DFT results

half-Heusler SnPtTi (space group F-43m, No. 216) by r2SCAN meta-GGA → ΔE_f -0.94 eV/atom
La3FeO6 (space group Cmc21) by r2SCAN+U → mean atomic volume 15.9 Å³ per atom
MnPt2Al4 (space group R-3m), (01-18) surface by r2SCAN meta-GGA → surface energy per unit area 1.52 J m-2
hexagonal Mn6MgP4 (space group P-6m2, No. 187) by r2SCAN+DMFT at 600 K with a fixed double counting → minimum of the magnetic-ion character at the VBM and at the CBM (DMFT, 0 if gapless or if the gap is set by a wide band) 0.00 %